DFT-r2SCAN run on orthorhombic SrMg₂Sn₂ intermetallic [No. 67] finished: mean density of states in a window of roughly ±0.4 eV centred on E_F = 0.191 states/eV per atom
DFT-r2SCAN run on RuPd5Pt3 [Imm2] (remark: doubtful) finished: mean density of states in a window of roughly ±0.4 eV centred on E_F = 1.556 states/eV per atom, largest atomic spin magnetic moment = 0.001 μ_B, mixing energy relative to RuPt₈ and RuPd₈ in the I4/mmm structure = 11.88 meV atom⁻¹, spin polarisation of the electronic states near the Fermi level = -9.61 %
DFT (LDA) run on orthorhombic tantalum copper germanide TaCuGe [No. 62], neutral Ta vacancy, cell size N_atoms = 24 finished: mean density of states in a window of roughly ±0.4 eV centred on E_F = 0.362 states/eV per atom
DFT (LDA) run on L12 Au₃Cu, Sb-for-Au substitution, substituted fraction x = 1/24 (remark: doubtful) finished: mean density of states in a window of roughly ±0.4 eV centred on E_F = 0.324 states/eV per atom
DFT-HSE06 run on trigonal Co₁₀NiCu intermetallic [No. 156], Ru-for-Co substitution (site 2 of 10), doped with 10% ruthenium finished: mean density of states in a window of roughly ±0.4 eV centred on E_F = 0.343 states/eV per atom, spin polarisation of the electronic states near the Fermi level = -17.59 %, total magnetization of the cell = 19.04 μ_B, largest atomic spin magnetic moment = 2.106 μ_B
r2SCAN+SOC run on A15 V3Ir [Pm-3n], Co substituting for Ir, 1 in 8 finished: mean density of states in a window of roughly ±0.4 eV centred on E_F = 0.763 states/eV per atom
DFT-HSE06 run on orthorhombic Ti₆CuAl₅ intermetallic [No. 65], Nb-for-Ti substitution (next to 6 Al, 2 Cu and 4 Ti), substituted fraction x = 1/18 finished: mean density of states in a window of roughly ±0.4 eV centred on E_F = 0.604 states/eV per atom
TM run on tetragonal Sr₂Pd₃InSn₄ intermetallic [No. 115], neutral Sn self-interstitial, cell size N_atoms = 30 finished: mean density of states in a window of roughly ±0.4 eV centred on E_F = 0.367 states/eV per atom